Relaxed structures from a DFT study of a Si vacancy near the interface of SiO2 on 4H-SiC(1-100)

They can include metastable forms and reference structures, such as a clean host or a free molecule. Learned potentials proposed many of the starting structures, and made any amorphous part.

A periodic cell (C80H4O69Si111, charge +2), relaxed in HSE06:
264
Lattice="12.3112 0 0 0 10.0772 0 -0.1149 0.7693 25.09" pbc="T T T"
Si 7.626 5.186 0.212
Si 4.53 5.305 0.198
C 7.763 7.092 0.215
C 4.609 7.217 0.17
H 3.038 10.058 0.193
Si 1.485 5.319 0.336
C 1.494 7.208 0.259
Si 10.753 5.171 0.383
C 10.744 7.062 0.386
Si 3.03 2.813 1.15
C 6.075 4.603 1.079
Si 3.06 7.791 1.143
Si 6.167 7.798 1.066
Si 6.096 2.717 1.157
Si 9.187 2.724 1.247
Si 12.3 2.676 1.179
C -0.003 4.563 1.203
C 9.154 4.569 1.159
C 3.038 4.706 1.212
Si 9.215 7.784 1.212
Si 12.284 7.788 1.197
C 3.046 9.659 1.216
C 6.168 9.681 1.179
C 9.194 9.68 1.202
C 12.239 9.666 1.216
Si 4.595 0.234 2.035
C 4.553 2.132 2.029
Si 1.502 0.224 2.057
Si 7.666 0.22 2.102
Si 10.725 0.215 2.109
C 1.532 2.117 2.057
C 7.632 2.115 2.087
C 10.745 2.108 2.088
Si 6.108 5.25 2.892
Si 9.182 5.244 2.934
C 6.148 7.148 2.87
C 3.055 7.171 2.936
Si 12.291 5.232 2.969
Si 3.047 5.285 2.968
C 9.209 7.139 2.966
C 12.289 7.132 2.961
Si 1.514 2.74 3.832
Si 4.569 2.746 3.812
Si 7.649 2.739 3.839
Si 10.742 2.735 3.839
C 4.584 4.636 3.833
C 7.64 4.627 3.825
C 10.732 4.623 3.832
Si 1.515 7.78 3.833
Si 4.604 7.788 3.788
Si 7.664 7.771 3.813
Si 10.751 7.764 3.843
C 1.502 9.668 3.841
C 4.594 9.676 3.821
C 1.52 4.63 3.878
C 7.666 9.658 3.861
C 10.736 9.652 3.868
Si 3.047 0.223 4.706
Si 6.122 0.228 4.709
Si 9.203 0.217 4.734
Si 12.278 0.217 4.727
C 3.045 2.119 4.723
C 6.108 2.12 4.709
C 9.199 2.113 4.724
C 12.277 2.114 4.72
Si 1.512 5.263 5.648
Si 4.581 5.269 5.599
Si 7.659 5.268 5.594
Si 10.743 5.26 5.598
C 10.749 7.148 5.622
C 1.513 7.156 5.625
C 4.595 7.163 5.587
C 7.666 7.157 5.597
Si 3.034 2.744 6.486
Si 6.117 2.743 6.466
Si 9.207 2.742 6.484
Si 12.265 2.738 6.48
C 6.104 4.632 6.494
C 9.208 4.631 6.482
C 12.27 4.629 6.519
Si -0.031 7.775 6.508
Si 3.056 7.785 6.481
Si 6.133 7.796 6.457
Si 9.208 7.783 6.482
C 3.046 9.673 6.494
C 6.125 9.682 6.488
C 9.209 9.669 6.509
C 12.274 9.659 6.508
C 3.07 4.637 6.563
C 7.66 2.124 7.35
Si 4.586 0.23 7.36
Si 7.67 0.233 7.361
C 1.479 2.099 7.35
C 4.58 2.148 7.361
C 10.74 2.123 7.401
Si 1.496 10.283 7.374
Si 10.745 10.302 7.393
Si 6.158 5.3 8.227
Si 9.228 5.27 8.24
C 6.157 7.17 8.234
Si 3.058 5.29 8.35
Si 12.264 5.259 8.295
C -0.036 7.147 8.305
C 3.056 7.163 8.281
C 9.211 7.161 8.264
Si 1.458 2.716 9.093
Si 7.659 2.747 9.101
Si 4.584 2.774 9.115
C 7.668 4.64 9.067
Si 4.625 7.755 9.108
Si 7.686 7.818 9.13
C 4.593 9.637 9.129
C 7.677 9.69 9.142
Si 10.738 2.745 9.179
C 1.49 4.603 9.171
C 10.727 4.637 9.222
Si 1.511 7.746 9.174
Si 10.727 7.786 9.174
C 1.492 9.642 9.171
C 10.746 9.674 9.181
C 4.643 4.745 9.408
C 3.022 2.089 9.884
C 6.093 2.105 9.924
C 9.177 2.132 10.022
Si 3.052 10.266 9.984
Si 6.12 10.306 9.975
Si 9.212 10.326 10.042
C -0.037 2.123 10.109
Si -0.033 10.293 10.082
C 5.049 5.426 10.732
Si 7.674 5.34 10.754
C 4.765 6.921 10.887
C 7.696 7.21 10.92
Si 1.492 5.081 10.987
Si 10.697 5.291 11.015
C 1.563 7.043 10.977
C 10.707 7.182 10.978
Si 2.848 2.839 11.526
Si 5.972 2.795 11.61
C 6.046 4.712 11.626
Si 3.155 7.662 11.711
C 3.104 9.578 11.743
Si 9.15 2.734 11.788
C 9.057 4.622 11.772
Si -0.036 7.755 11.806
Si 6.191 7.848 11.834
C 6.091 9.74 11.752
C 9.198 9.758 11.839
Si 12.226 2.739 11.93
Si 9.182 7.884 11.866
C -0.018 9.632 11.882
C 12.22 4.637 11.981
C 4.389 2.345 12.514
C 7.486 2.23 12.563
Si 4.545 10.439 12.605
C 1.546 2.061 12.67
C 10.663 2.102 12.728
Si 1.583 10.198 12.667
Si 7.604 10.415 12.652
Si 10.746 10.306 12.805
O 8.577 5.076 13.082
O 3.345 7.066 13.217
O 12.096 7.115 13.305
Si 7.025 4.613 13.4
O 6.399 7.567 13.457
O 8.98 7.646 13.497
Si -0.023 5.535 13.642
H 10.637 2.501 13.751
O 7.149 3.003 13.753
O 2.006 2.72 13.88
H 4.594 10.09 14.037
Si 3.624 3.067 14.054
O 1.811 9.496 14.146
O 7.593 9.811 14.17
O 1.447 5.521 14.314
Si 7.673 8.184 14.323
O 3.803 4.7 14.386
Si 2.92 6.054 14.36
O 10.875 9.82 14.376
O 6.43 5.197 14.741
O 11.345 5.032 14.847
O 4.119 2.273 15.342
O 2.907 7.298 15.646
Si 1.766 8.793 15.573
O 7.661 7.867 15.899
O 0.259 8.348 15.892
Si 11.234 9.34 15.887
Si 6.252 5.022 16.334
O 11.163 2.99 16.448
Si 11.447 4.583 16.409
O 9.992 8.646 16.614
O 5.196 6.222 16.664
O 2.399 9.771 16.658
O 11.71 10.574 16.795
Si 4.297 2.791 16.854
O 5.662 3.635 16.904
O 7.714 5.105 16.921
Si 4.115 7.335 16.937
O 4.702 8.842 16.985
O 0.614 4.821 17.074
O 3.129 3.839 17.235
Si 8.523 8.32 17.234
O 10.333 5.355 17.263
Si 11.853 1.932 17.466
Si 3.701 9.997 17.624
O 4.292 1.409 17.696
O 1.104 2.324 17.668
Si 1.647 3.84 17.878
Si 8.882 5.44 17.966
O 7.795 9.586 17.976
O 3.209 7.076 18.224
O 8.643 7.041 18.255
O 11.194 2.075 18.916
O 8.774 4.31 19.121
O 3.302 9.555 19.115
O 1.814 4.268 19.411
Si 8.015 10.165 19.521
Si 3.342 7.995 19.585
O 9.59 9.77 19.637
O 7.863 1.743 19.801
O 4.82 7.7 20.131
Si 8.53 3.213 20.323
O 11.681 8.146 20.375
Si 11.317 2.137 20.535
O 2.063 7.673 20.46
O 6.997 9.264 20.458
Si 10.664 9.365 20.775
Si 1.215 4.324 20.916
O 9.919 2.775 21.016
O 0.2 3.079 21.063
O 0.432 5.743 21.058
Si 0.607 7.353 21.097
Si 6.101 8.027 21.083
O 11.535 10.703 21.071
O 6.918 6.64 21.271
O 7.806 4.157 21.462
O 2.446 4.149 21.979
O 9.658 8.975 21.964
Si 7.804 5.625 22.194
O 9.229 6.429 22.373
O 5.447 8.346 22.512
O 0.634 7.908 22.595
Si 9.359 7.893 23.093
O 2.931 9.001 23.139
Si 2.749 4.526 23.526
Si 4.47 8.95 23.626
O 7.32 5.463 23.745
Si 1.405 8.817 23.668
O 0.756 10.322 23.706
O 4.986 10.504 23.748
O 4.095 5.439 23.784
O 7.651 0.926 23.886
O 10.493 0.899 23.919
O 1.464 5.44 23.933
O 7.985 8.246 23.926
H 10.69 5.515 24.066
O 10.633 8.131 24.07
Si 6.174 1.141 24.573
Si 11.982 1.064 24.587
Si 9.071 1.237 24.626
O 2.862 3.284 24.6
O -0.087 2.68 24.794
O 5.953 2.747 24.773
O 9.079 2.856 24.839

A periodic cell (C80H4O69Si111, charge +1, net moment 1 μB), relaxed in HSE06:
264
Lattice="12.3112 0 0 0 10.0772 0 -0.1149 0.7693 25.09" pbc="T T T"
Si 7.62 5.174 0.196
Si 4.524 5.29 0.187
C 7.762 7.08 0.205
C 1.486 7.192 0.249
C 4.605 7.203 0.163
H 3.035 10.041 0.188
Si 1.475 5.302 0.33
Si 10.74 5.153 0.374
C 10.738 7.045 0.379
Si 3.025 2.797 1.139
C 6.071 4.588 1.068
Si 3.054 7.773 1.134
Si 6.163 7.781 1.059
Si 6.093 2.703 1.156
Si 9.179 2.707 1.249
Si 12.291 2.658 1.176
C 12.294 4.545 1.193
C 9.143 4.551 1.154
C 3.032 4.689 1.202
Si 9.209 7.766 1.208
Si 12.276 7.769 1.191
C 3.041 9.642 1.211
C 12.231 9.648 1.213
C 6.165 9.665 1.178
C 9.187 9.663 1.201
Si 4.591 0.215 2.032
C 1.527 2.098 2.048
C 4.548 2.114 2.023
Si 1.496 0.206 2.051
Si 7.66 0.201 2.105
Si 10.718 0.196 2.109
C 7.627 2.097 2.091
C 10.738 2.09 2.091
Si 6.104 5.231 2.884
Si 9.167 5.223 2.932
C 6.144 7.129 2.862
C 3.048 7.152 2.927
Si 12.273 5.212 2.958
Si 3.04 5.266 2.958
C 9.199 7.119 2.961
C 12.277 7.112 2.953
Si 1.51 2.719 3.825
Si 4.567 2.725 3.809
Si 7.643 2.719 3.846
Si 10.734 2.714 3.845
C 1.503 4.609 3.849
C 4.581 4.616 3.821
C 7.63 4.607 3.828
C 10.714 4.602 3.831
Si 7.656 7.748 3.816
Si 10.738 7.743 3.842
Si 1.505 7.761 3.822
Si 4.599 7.767 3.783
C 1.496 9.649 3.832
C 4.592 9.656 3.816
C 7.661 9.636 3.863
C 10.729 9.631 3.868
Si 3.044 0.202 4.7
Si 6.117 0.204 4.716
Si 9.196 0.192 4.742
Si 12.275 0.196 4.723
C 3.043 2.097 4.715
C 6.104 2.098 4.715
C 9.192 2.09 4.734
C 12.277 2.093 4.717
Si 1.489 5.242 5.611
Si 4.576 5.246 5.59
Si 7.635 5.241 5.607
Si 10.719 5.237 5.602
C 1.498 7.137 5.606
C 4.588 7.141 5.576
C 7.655 7.132 5.599
C 10.731 7.126 5.619
Si 3.038 2.724 6.48
Si 6.115 2.723 6.479
Si 9.199 2.711 6.501
Si 12.269 2.718 6.48
C 3.037 4.612 6.49
C 6.093 4.611 6.513
C 9.18 4.603 6.503
C 12.251 4.608 6.496
Si 3.044 7.768 6.465
Si 6.121 7.765 6.467
Si 9.193 7.754 6.493
Si 12.268 7.755 6.497
C 9.203 9.64 6.517
C 12.274 9.642 6.5
C 3.044 9.657 6.483
C 6.12 9.652 6.492
C 1.49 2.095 7.357
C 4.588 2.121 7.372
C 7.653 2.086 7.374
C 10.746 2.094 7.398
Si 1.499 10.28 7.367
Si 4.582 10.287 7.364
Si 7.661 10.268 7.378
Si 10.746 10.272 7.394
C 3.033 7.144 8.243
C 6.131 7.139 8.24
Si 9.195 5.24 8.27
Si 12.241 5.236 8.267
Si 3.007 5.258 8.251
Si 6.075 5.262 8.279
C 9.191 7.128 8.28
C 12.257 7.127 8.284
Si 1.484 2.711 9.117
Si 7.666 2.698 9.135
Si 4.586 2.769 9.128
C 1.466 4.602 9.127
C 7.619 4.588 9.135
Si 4.594 7.732 9.112
Si 7.649 7.747 9.149
Si 1.497 7.766 9.135
C 1.498 9.649 9.148
C 4.594 9.628 9.129
Si 10.757 2.709 9.177
C 10.709 4.604 9.209
Si 10.722 7.75 9.183
C 7.667 9.637 9.164
C 10.757 9.636 9.175
C 4.527 4.706 9.271
C 3.054 2.064 9.905
C 6.121 2.132 10.031
C 9.205 2.063 10.016
Si 3.058 10.25 9.993
Si 6.116 10.272 10.014
Si 9.221 10.255 10.041
C -0.008 2.103 10.102
Si -0.022 10.277 10.078
C 4.259 5.38 10.644
Si 7.742 5.22 10.837
C 4.572 6.916 10.836
Si 1.481 5.262 10.874
C 1.497 7.144 10.91
Si 10.74 5.243 11.004
C 7.65 7.076 10.952
C 10.702 7.133 10.993
Si 3.104 2.778 11.566
C 3.186 4.715 11.556
Si 3.098 7.705 11.719
C 6.113 9.601 11.749
Si 9.264 2.618 11.783
Si 6.163 2.711 11.812
C 9.143 4.502 11.81
Si 6.107 7.689 11.829
Si -0.032 7.767 11.803
C 3.097 9.583 11.762
C 9.234 9.651 11.827
Si 0.023 2.753 11.911
C -0.026 4.644 11.905
Si 9.175 7.783 11.881
C -0.002 9.632 11.875
C 1.684 2.104 12.622
C 4.563 2.146 12.585
Si 7.654 10.234 12.643
Si 4.604 10.294 12.634
C 7.688 2.024 12.664
C 10.784 2.064 12.71
Si 1.599 10.244 12.666
Si 10.784 10.268 12.791
O 8.778 4.841 13.177
O 3.339 6.996 13.19
Si 3.097 5.396 13.322
O -0.06 7.098 13.297
O 6.362 7.413 13.453
O 8.948 7.496 13.494
Si 7.333 4.202 13.647
Si 0.136 5.505 13.585
H 10.692 2.45 13.734
O 2.158 2.539 13.929
O 7.534 2.613 13.995
O 1.657 5.241 14.025
Si 3.786 2.817 14.118
H 4.622 9.884 14.051
O 4.061 4.44 14.216
O 7.584 9.649 14.157
O 1.752 9.735 14.193
Si 7.634 8.027 14.329
O 10.824 9.808 14.356
O 6.67 4.972 14.849
O 11.491 5.073 14.805
O 4.252 2.139 15.473
Si 1.79 9.003 15.638
O 2.811 7.735 15.717
O 7.665 7.783 15.92
O 0.263 8.533 15.931
Si 11.203 9.405 15.889
O 11.066 3.088 16.441
Si 11.393 4.67 16.372
Si 6.133 5.134 16.385
O 5.105 6.387 16.39
O 9.969 8.661 16.584
O 2.328 10.099 16.711
O 11.526 0.612 16.788
Si 4.014 7.504 16.799
Si 4.23 2.831 16.938
O 5.512 3.786 17.011
O 2.982 3.836 17.111
O 0.496 4.916 17.149
O 10.167 5.433 17.076
O 4.656 8.999 17.052
O 7.478 5.263 17.204
Si 8.524 8.335 17.232
Si 11.722 2.024 17.471
O 0.96 2.407 17.718
Si 3.628 10.121 17.691
O 4.225 1.536 17.905
Si 1.562 3.904 17.86
Si 8.836 5.515 17.997
O 7.792 9.615 17.954
O 3.303 7.075 18.19
O 8.704 7.12 18.322
O 11.052 2.138 18.924
O 8.886 4.35 19.133
O 3.214 9.565 19.15
O 1.832 4.311 19.393
Si 3.35 7.99 19.534
Si 8.017 10.194 19.495
O 9.586 9.78 19.63
O 7.888 1.779 19.771
O 4.818 7.753 20.148
Si 8.555 3.244 20.309
O 2.082 7.606 20.427
O 11.698 8.164 20.354
Si 11.283 2.162 20.529
O 7.003 9.309 20.456
Si 10.672 9.374 20.752
Si 1.211 4.337 20.886
O 11.53 0.646 21.044
O 0.194 3.089 21.016
O 9.903 2.791 21.083
O 0.406 5.741 21.055
Si 0.622 7.349 21.062
Si 6.103 8.068 21.07
O 6.928 6.682 21.261
O 7.788 4.189 21.424
O 2.429 4.144 21.967
O 9.684 8.974 21.957
Si 7.798 5.647 22.171
O 9.233 6.429 22.365
O 5.477 8.367 22.523
O 0.646 7.904 22.567
Si 9.373 7.893 23.08
O 2.932 8.993 23.139
Si 2.736 4.514 23.511
Si 4.471 8.946 23.621
O 7.315 5.466 23.725
Si 1.402 8.802 23.653
O 0.751 10.307 23.704
O 4.083 5.426 23.774
O 4.967 10.506 23.759
O 7.643 0.912 23.885
O 10.485 0.88 23.919
O 1.451 5.423 23.928
O 8.002 8.245 23.924
H 10.67 5.499 24.056
O 10.646 8.116 24.065
Si 11.974 1.045 24.584
Si 6.168 1.13 24.574
Si 9.063 1.219 24.625
O 2.855 3.272 24.589
O -0.099 2.661 24.792
O 5.955 2.736 24.772
O 9.072 2.838 24.841

A periodic cell (C80H4O69Si111), relaxed in HSE06:
264
Lattice="12.3112 0 0 0 10.0772 0 -0.1149 0.7693 25.09" pbc="T T T"
Si 7.624 5.177 0.194
Si 4.527 5.293 0.184
C 7.765 7.084 0.202
C 1.49 7.198 0.246
C 4.609 7.207 0.158
H 3.039 10.048 0.187
Si 1.479 5.308 0.329
Si 10.745 5.158 0.373
C 10.742 7.051 0.376
Si 3.028 2.802 1.14
C 6.074 4.592 1.062
C 9.147 4.556 1.149
Si 3.059 7.779 1.135
Si 6.167 7.785 1.06
Si 6.096 2.707 1.156
Si 9.183 2.711 1.248
Si 12.296 2.663 1.178
C 12.299 4.55 1.188
C 3.035 4.695 1.197
Si 9.213 7.771 1.208
Si 12.28 7.775 1.191
C 3.045 9.647 1.209
C 6.169 9.669 1.176
C 9.191 9.668 1.199
C 12.236 9.653 1.212
Si 4.594 0.22 2.035
C 1.532 2.104 2.047
C 4.552 2.119 2.021
Si 1.502 0.211 2.054
Si 7.664 0.206 2.106
Si 10.723 0.201 2.111
C 7.631 2.102 2.087
C 10.742 2.095 2.089
Si 6.107 5.236 2.883
Si 9.172 5.229 2.931
C 6.148 7.135 2.858
C 12.282 7.118 2.949
C 3.053 7.158 2.923
Si 12.278 5.218 2.957
Si 3.043 5.271 2.958
C 9.204 7.125 2.957
Si 1.515 2.726 3.83
Si 4.572 2.731 3.812
Si 7.647 2.725 3.847
Si 10.738 2.72 3.848
C 1.508 4.615 3.846
C 4.584 4.622 3.814
C 7.634 4.613 3.82
C 10.722 4.608 3.823
Si 10.743 7.749 3.843
Si 1.51 7.767 3.825
Si 4.603 7.773 3.785
Si 7.66 7.754 3.818
C 1.502 9.655 3.831
C 4.596 9.662 3.814
C 7.665 9.642 3.86
C 10.733 9.638 3.866
Si 3.05 0.209 4.706
Si 6.122 0.211 4.72
Si 9.199 0.199 4.745
Si 12.279 0.202 4.727
C 3.05 2.103 4.717
C 6.108 2.105 4.712
C 9.195 2.097 4.731
C 12.281 2.099 4.716
Si 1.495 5.248 5.614
Si 7.642 5.247 5.605
Si 10.725 5.242 5.599
Si 4.58 5.252 5.588
C 1.504 7.143 5.603
C 4.592 7.148 5.571
C 7.659 7.139 5.593
C 10.737 7.133 5.613
Si 3.048 2.731 6.491
Si 6.12 2.732 6.484
Si 9.201 2.722 6.506
Si 12.273 2.724 6.485
C 3.042 4.619 6.486
C 6.095 4.619 6.496
C 9.193 4.612 6.485
C 12.256 4.614 6.494
Si 3.05 7.774 6.47
Si 6.126 7.771 6.471
Si 9.198 7.761 6.494
Si 12.273 7.76 6.499
C 9.205 9.649 6.513
C 12.279 9.648 6.498
C 3.051 9.664 6.484
C 6.125 9.66 6.49
C 1.497 2.1 7.357
C 4.599 2.13 7.383
C 7.654 2.097 7.376
C 10.749 2.1 7.395
Si 1.505 10.285 7.371
Si 4.592 10.296 7.375
Si 7.664 10.283 7.384
Si 10.748 10.278 7.397
C 6.137 7.146 8.234
C 3.04 7.151 8.241
Si 9.19 5.244 8.264
Si 12.24 5.239 8.275
Si 3.018 5.263 8.256
Si 6.088 5.263 8.271
C 9.195 7.137 8.269
C 12.262 7.132 8.28
Si 1.492 2.716 9.122
Si 7.661 2.722 9.149
C 1.471 4.606 9.123
C 7.639 4.603 9.085
Si 4.604 7.74 9.116
Si 1.502 7.768 9.136
C 4.605 9.64 9.134
C 1.503 9.652 9.147
Si 10.754 2.717 9.181
Si 4.609 2.78 9.155
C 10.706 4.608 9.206
Si 7.656 7.762 9.151
Si 10.722 7.752 9.18
C 10.759 9.641 9.172
C 7.667 9.656 9.159
C 4.534 4.714 9.261
C 3.06 2.068 9.908
C 9.207 2.07 10.013
Si 3.065 10.254 9.997
Si 6.125 10.301 10.037
Si 9.22 10.264 10.043
C -0.006 2.107 10.096
C 6.133 2.163 10.089
Si -0.021 10.281 10.075
C 4.299 5.377 10.65
Si 7.624 5.218 10.824
C 4.581 6.922 10.833
Si 1.485 5.259 10.874
C 1.5 7.142 10.908
C 7.662 7.107 10.924
Si 10.693 5.238 11.015
C 10.705 7.13 10.98
Si 3.112 2.772 11.576
C 3.197 4.711 11.555
Si 3.106 7.7 11.715
Si 9.242 2.627 11.786
C 9.073 4.507 11.799
Si 6.123 7.686 11.814
Si -0.036 7.763 11.795
C 3.097 9.577 11.761
C 6.115 9.598 11.76
C 9.242 9.644 11.823
Si 0.018 2.756 11.906
Si 6.176 2.782 11.93
C -0.039 4.645 11.894
Si 9.173 7.778 11.855
C -0.003 9.63 11.869
C 1.675 2.105 12.62
C 4.546 2.121 12.606
Si 4.605 10.289 12.64
C 7.721 1.981 12.71
C 10.78 2.07 12.698
Si 1.598 10.243 12.656
Si 7.663 10.217 12.654
Si 10.778 10.276 12.778
O 8.647 4.828 13.158
O 3.339 6.989 13.188
Si 3.098 5.387 13.318
O 12.246 7.095 13.292
O 6.373 7.374 13.439
O 8.969 7.475 13.472
Si 0.13 5.499 13.568
H 10.684 2.453 13.722
Si 7.256 4.074 13.674
O 2.134 2.532 13.937
O 1.65 5.241 14.016
H 4.614 9.851 14.05
O 7.677 2.521 14.072
Si 3.765 2.803 14.123
O 4.039 4.427 14.234
O 7.594 9.601 14.16
O 1.747 9.733 14.188
Si 7.649 7.98 14.308
O 10.831 9.822 14.351
O 11.486 5.063 14.793
O 6.694 4.895 14.921
O 4.223 2.134 15.491
Si 1.782 8.996 15.625
O 2.802 7.728 15.717
O 7.681 7.737 15.91
O 0.257 8.525 15.924
Si 11.201 9.403 15.874
O 11.055 3.069 16.432
Si 11.363 4.654 16.352
Si 6.115 5.109 16.413
O 5.089 6.371 16.39
O 9.971 8.656 16.571
O 2.31 10.087 16.711
O 11.522 0.595 16.803
Si 4.005 7.491 16.794
Si 4.198 2.825 16.95
O 10.116 5.401 17.038
O 2.949 3.835 17.116
O 5.476 3.776 17.063
O 4.641 8.989 17.063
O 0.453 4.909 17.159
Si 8.529 8.315 17.212
O 7.407 5.278 17.315
Si 11.706 2.014 17.469
O 0.941 2.402 17.734
Si 3.606 10.111 17.691
O 4.188 1.53 17.921
Si 1.531 3.905 17.861
O 7.795 9.597 17.942
Si 8.819 5.509 18.002
O 3.29 7.061 18.188
O 8.733 7.12 18.323
O 11.033 2.136 18.925
O 8.913 4.344 19.143
O 3.192 9.551 19.153
O 1.806 4.319 19.394
Si 3.342 7.977 19.528
Si 8.017 10.184 19.477
O 9.586 9.776 19.625
O 7.889 1.771 19.761
O 4.812 7.746 20.143
Si 8.556 3.236 20.306
O 2.082 7.583 20.432
O 11.697 8.157 20.354
O 7.001 9.302 20.443
Si 11.274 2.155 20.527
Si 10.671 9.369 20.745
Si 1.197 4.335 20.89
O 0.183 3.084 21.021
O 11.533 10.715 21.037
O 9.894 2.772 21.093
O 0.392 5.738 21.073
Si 0.619 7.344 21.066
Si 6.099 8.064 21.061
O 6.924 6.678 21.258
O 7.787 4.185 21.421
O 2.421 4.143 21.967
O 9.682 8.973 21.952
Si 7.798 5.645 22.166
O 9.232 6.43 22.358
O 5.475 8.37 22.514
O 0.648 7.913 22.566
Si 9.372 7.893 23.077
O 2.936 9 23.135
Si 2.735 4.518 23.51
Si 4.476 8.95 23.618
O 7.319 5.468 23.721
Si 1.406 8.809 23.653
O 0.755 10.314 23.702
O 4.084 5.43 23.768
O 4.975 10.508 23.753
O 7.648 0.916 23.884
O 10.49 0.885 23.917
O 1.454 5.432 23.924
O 8 8.246 23.918
H 10.675 5.507 24.053
O 10.644 8.119 24.059
Si 6.174 1.133 24.575
Si 11.979 1.051 24.586
Si 9.068 1.224 24.626
O 2.856 3.277 24.587
O -0.094 2.667 24.791
O 5.958 2.74 24.769
O 9.078 2.843 24.839
